Simulation summary

With r2SCAN with spin–orbit coupling, we obtain for CdAu₂O₄ (I4₁/a) a valence spin splitting of 0.00 meV, a valence spin splitting coefficient α of 0.00 eV Å, a conduction spin splitting of 0.00 meV and a conduction spin splitting coefficient α of 0.00 eV Å.
With r2SCAN with spin–orbit coupling, we obtain for Cs₄As₂O₇ (C2) a valence spin splitting of 2 meV and a conduction spin splitting of 0.00 meV.
With r2SCAN with spin–orbit coupling, we obtain for CsTlY₂S₄ (P6̄m2) a valence spin splitting of 0.00 meV and a conduction spin splitting of 580 meV.
Calculations on Li₂HPO₄ (Pmn2₁) with r2SCAN with spin–orbit coupling yield a valence spin splitting of 0.00 meV and a conduction spin splitting of 0.00 meV.